{"formula": "La8P4Se2S", "sg": "C2/m", "xc": "HSE", "mean atomic volume [Å³ per atom]": 29}